Calculated properties

* monoclinic ordered Mg0.5Zn0.5O in P2/m, nitrogen-on-oxygen substitution (N_{O}) (next to 4 Mg and 2 Zn), 1 out of 16: MACE-MPA-0+D3(BJ) (machine-learned potential) substitution energy 4.45 eV
* monoclinic USeO5 in P21/m, nitrogen-on-oxygen substitution (N_{O}) (site 1 of 3), 1 out of 20: HSE06+D3(BJ) (remark: doubtful: it includes the strain energy of another functional's geometry) substitution energy 4.60 eV
* orthorhombic Ni2SnSb in Pmmn, arsenic-on-antimony substitution (As_{Sb}), 1 out of 8: vdW-DF2 (remark: doubtful: it includes the strain energy of another functional's geometry) substitution energy 0.04 eV
* triclinic CrRh2Se4 in P-1, manganese-on-rhodium substitution (Mn_{Rh}), 1 out of 8: HSE06 (remark: doubtful: it includes the strain energy of another functional's geometry) substitution energy -0.38 eV
* HfNb2Mo3N6 in P312, W substituting for Nb (site 2 of 2), 1 in 6: LAK (remark: doubtful: it includes the strain energy of another functional's geometry) substitution energy 2.00 eV
* orthorhombic ordered ZnSe0.75Te0.25 in Amm2, bismuth-on-tellurium substitution (Bi_{Te}), 1 out of 4: r²SCAN+D4 substitution energy 2.26 eV
* tetragonal Ga4NAs2Sb in I-4, oxygen-on-nitrogen substitution (O_{N}), 1 out of 4: PBEsol substitution energy -1.66 eV
* monoclinic ordered In0.8Al0.2P0.2Sb0.8 in Cm, cadmium-on-indium substitution (Cd_{In}) (site 2 of 4), 1 out of 12: SevenNet-0 (machine-learned potential) substitution energy -0.06 eV
* monoclinic ordered In0.25Al0.75N in P21, phosphorus-on-nitrogen substitution (P_{N}) (site 1 of 4), 1 out of 16: PET-OMat-S (machine-learned potential) substitution energy 2.64 eV
* monoclinic Ag3BiTe4 in C2/m, sulfur-on-tellurium substitution (S_{Te}) (next to 4 Ag and 2 Bi), 1 out of 12: LDA (remark: doubtful: it includes the strain energy of another functional's geometry) substitution energy -0.46 eV
* MoSi2-type Au2Al, lead-on-aluminum substitution (Pb_{Al}), 1 out of 9: PBEsol substitution energy 2.24 eV
* Mg3Au2Zn4 in C2/m, Hg substituting for Zn (next to 2 Au, 6 Mg and 2 Zn), 1 in 16: r2SCAN substitution energy 0.06 eV
* trigonal ZnS (zinc(II) sulfide) in P3m1, tin-on-sulfur substitution (Sn_{S}) (site 8 of 8), 1 out of 24: LDA (remark: doubtful: it includes the strain energy of another functional's geometry) substitution energy 4.71 eV
* tetragonal La5GaTe8 in I-4, strontium-on-lanthanum substitution (Sr_{La}) (site 2 of 2), 1 out of 10: r2SCAN substitution energy 1.03 eV
* V7Mo in R-3m, Ti substituting for Mo, 1 in 4: MS-PBEl (remark: doubtful: it includes the strain energy of another functional's geometry) substitution energy 0.57 eV
* monoclinic ordered Cs2Cd0.5Zn0.5Pb in C2/m, gold-on-cadmium substitution (Au_{Cd}), 1 out of 4: HSE06 substitution energy 0.10 eV